crystal  symmetry  case  functional  remark  result
gallium antimonide (GaSb)  -  sulfur atom occupying an antimony lattice site (S_Sb), charge +1, Td symmetry, atom: the defect's S, with 4 Ga as neighbours  r²SCAN  -  on-site IFC along the stiffest principal axis (rest of the lattice fixed) 4.78 eV/Å²; on-site force constant along the intermediate principal axis (all other atoms fixed) 4.73 eV/Å²; on-site force constant along the softest direction (all other atoms fixed) 4.69 eV/Å²
H₂* on Ir(111) with C5H5 preadsorbed at 1.2 nm⁻²  -  1.61 nm² of surface per periodic cell  rev-vdW-DF2  -  net Bader charge of the adsorbate -0.01 e; work-function difference between the surface with and without the adsorbate 0.00 eV; maximum harmonic vibrational wavenumber of the adsorbate 4226 1/cm
ruthenium monosilicide (RuSi)  Pm3̄m, no. 221  under (112)[111̄] shear, all other stress components relaxed  r²SCAN  -  lowest phonon frequency at 7% shear strain (small-supercell wavevectors, translational modes excluded, negative if imaginary) 3.16 THz; lowest phonon frequency at 10.5% shear strain (small-supercell wavevectors, translational modes excluded, negative if imaginary) 1.40 THz
O* on Si/Ti-terminated Ti₅Si₃(0001)  -  lowest-energy site at a coverage of 2.1 O/nm²  BEEF-vdW on rescaled rev-vdW-DF2 geometries  the same calculation in rev-vdW-DF2 missed its lab check on pure metals  O adsorption energy E_ads referenced to gas-phase H₂O minus H₂ (negative values are exothermic) -2.98 eV
titanium monosilicide (TiSi)  Pnma, no. 62  bromine trapped by the titanium vacancy, Br coordinated by 4 Si + 4 Ti, Si host atoms displaced from ideal positions, incl. vacancy formation energy, references: gaseous Br₂ for Br, pure Ti for the removed atom  r²SCAN  not checked against measurements  solution energy without ZPE correction 5.28 eV; dissolution energy including zero-point vibrational energy 5.31 eV
hydroxylated α-Al2O3(0001), with 15.3 bridging OH per nm²  -  Si atom (in a molecule with no bond to the surface; bonded to 4 O) of intact adsorbed Si(OEt)4, coverage 0.73 per nm²  HSE06 ΔSCF on r²SCAN+rVV10 geometries  not checked against measurements  core-level Si 2p3/2 binding-energy shift (relative to Si bonded to 4 O in gaseous Si(OEt)4) -0.46 eV
isolated Co adatom on Co(0001) with in-surface Ga at a concentration of 1/4 ML  -  -  transition-state theory on r²SCAN+rVV10 with RPBE's prefactor  not checked against measurements; the added element's arrangement is assumed  surface-diffusion hop rate per path, lowest-barrier direction, 25 °C 7800 s⁻¹; surface-diffusion hop rate per path, lowest-barrier direction, 100 °C 410000 s⁻¹; surface-diffusion hop rate per path, lowest-barrier direction, 250 °C 3.7e+07 s⁻¹; surface-diffusion hop rate per path, lowest-barrier direction, 400 °C 4.5e+08 s⁻¹
free-standing ZrO₂ slab (parent phase: tetragonal P42/nmc, orientation: (101), cation layers: 6)  -  indices based on a 3.6 × 3.6 × 5.2 Å unit cell, no adsorbates, 2 Lu_Zr + 1 V_O per 45 Å² cell, dopants at the slab center  PBEsol on r²SCAN+rVV10 geometries  not checked against measurements; the doped film is only metastable  ΔE_sol for host + bixbyite Lu₂O₃ → Lu-doped host + monoclinic ZrO₂ -0.050 eV per Lu; size of the change in the vacuum-level discontinuity caused by doping 0.01 eV
surface step Al(CH₃)₂Cl(ads) → Al(CH₃)Cl(ads) + CH₃(ads) on Al/Ni-terminated NiAl(110) with a preadsorbed CH₃ coverage of 7.5 nm⁻²  -  0.94 nm² of surface per periodic cell  RPBE//rev-vdW-DF2  an adsorbed state may be short-lived; the layer has a lower arrangement that the search missed; the barrier may be far too high, as the path may not begin at the reactant's lowest pose; the saddle has no imaginary mode on a rigid slab; the layer rearranges into a higher form than its reference, and a lower one may exist; the reactant is unbound in this method, so this means little  ETS − EIS, with the adsorbed reactant as initial state 2.21 eV
α-cristobalite SiO₂(101) surface with 4.9 NH₂ groups per nm²  -  etch step (*O)3Si(OH) + H2O(g) → (*O)2Si(OH)2 + *OH (H2O breaking the Si-O back bond), computational cell spanning 1.63 nm² in the surface plane  HSE06-D3(BJ)//r²SCAN+rVV10  r2SCAN+rVV10 missed its lab check on barriers; a higher saddle may lie on the way; the surface is metastable, as it has a lower form  reaction barrier measured from the adsorbed initial state 1.84 eV; saddle-point energy relative to the separated-reactant asymptote 1.29 eV; reverse barrier 1.30 eV
Fe monomer at an A step (square microfacet) on Re(0001)  -  -  transition-state theory on PBEsol with r²SCAN+rVV10's prefactor  the same calculation in r2SCAN+rVV10 missed its lab check on barriers; the prefactor is assumed, and may be tenfold off  frequency per pathway of exchange descent at the step edge at 25 °C 5.0 s⁻¹; frequency per pathway of exchange descent at the step edge at 100 °C 1100 s⁻¹; frequency per pathway of exchange descent at the step edge at 250 °C 560000 s⁻¹; frequency per pathway of exchange descent at the step edge at 400 °C 1.7e+07 s⁻¹
monoclinic HfO2  P21/c  Zr on Hf's site next to interstitial O, charge +1, spin 1/2, about C1 symmetry, nucleus: Zr with 8 O at 2.10 to 2.29 Å, part of the defect, 2.18 Å from the atom with the most spin  PBEsol on HSE06 geometries  this charge is never the stable one  spin-up minus spin-down electron count in the atom's Voronoi cell -0.010 electrons
zirconium oxide (ZrO₂)  P2₁/c, no. 14  baddeleyite structure, a < b < c, β = 99°, (110)[001] shear, all other stress components relaxed  r²SCAN  -  strain normal to the shear plane at 13.1% shear strain 0.5 %
Fe on Si's site near the interface of pseudomorphic Si0.75Ge0.25 on Si(001)  -  2.1 Å into the Si0.75Ge0.25 from interface 1, at a site bonded to 4 Si  r²SCAN  one site in one model; one charge is only metastable  energy of the -1/-2 transition level relative to the valence-band edge of Si₀.₇₅Ge₀.₂₅ 0.70 eV
amorphous In-Ga-O with In:Ga = 1:2  -  O atom (bonded to 1 In and 2 Ga; 2.73 Å from the defect) at an O vacancy (charge +2; the missing O was bonded to 3 Ga; nearest metals Ga at 2.2 Å, Ga at 2.6 Å, Ga at 2.6 Å, Ga at 3.1 Å and Ga at 3.2 Å)  r²SCAN  not checked against measurements; a learned potential made the glass; includes a lasting rearrangement of the glass; without the cell's charged background, about 0.2 eV higher per unit of positive charge; with the core hole its sign may differ  initial-state ΔBE(O 1s) vs. the O mean in the defect-free film -0.14 eV; initial-state chemical shift of the O 1s XPS binding energy from the same atom's defect-free value -0.51 eV
cubic BN (F-43m) with Mg on 6.25% of the B sites (5.3×10²¹ cm⁻³)  -  periodic array of neutral dopants, at the undoped r2SCAN lattice, no spin-orbit coupling  r²SCAN  not checked against measurements  εv − εF for the undoped host with a jellium background at matched hole concentration 0.501 eV